Calculated properties

## gaseous SeH⁺, triplet, cation of: selenium monohydride
r2SCAN-D4//ωB97X-D3(BJ) results
remark: the singlet is spin-contaminated, so the true gap is probably about twice this
triplet-to-singlet electronic energy change: 0.41 eV

## gaseous NHCl⁺, triplet, cation of: chlorohydridonitrogen
r2SCAN-D4//ωB97X-D3(BJ) results
remark: the singlet is spin-contaminated, so the true gap may differ much; a ground state's spin is unsure
triplet-to-singlet electronic energy change: 0.17 eV

## gaseous RhF(OH)⁻, triplet, anion of: fluoro(hydroxo)rhodium
ωB97M-V//ωB97X-D3(BJ) results
remark: the singlet is spin-contaminated, so the true gap is probably about twice this
triplet-to-singlet electronic energy change: 0.36 eV

## gaseous OsMe3⁺, triplet, cation of: trimethylosmium
B2GP-PLYP-D3(BJ)//ωB97X-D3(BJ) results
remark: the singlet is spin-contaminated, so the true gap is probably about twice this
triplet-to-singlet electronic energy change: 0.33 eV

## gaseous Zn(NMe2)⁺, triplet, cation of: (dimethylamido)zinc
PBE0-D3(BJ)//ωB97X-D3(BJ) results
remark: the singlet is spin-contaminated, so the true gap is probably about twice this
triplet-to-singlet electronic energy change: 0.12 eV

## gaseous MoSF3⁻, triplet, anion of: trifluorosulfidomolybdenum
r2SCAN-D4//ωB97X-D3(BJ) results
remark: the singlet is spin-contaminated, so the true gap is probably about twice this
triplet-to-singlet electronic energy change: 0.33 eV

## gaseous ReF4⁻, triplet, anion of: rhenium tetrafluoride
PBE0-D3(BJ)//ωB97X-D3(BJ) results
remark: the singlet is spin-contaminated, so the true gap may differ much; a ground state's spin is unsure
triplet-to-singlet electronic energy change: 0.32 eV

## gaseous Mn(CO)4⁻, triplet, anion of: tetracarbonylmanganese
r2SCAN-D4//ωB97X-D3(BJ) results
remark: the singlet is spin-contaminated, so the true gap is probably about twice this
triplet-to-singlet electronic energy change: 0.19 eV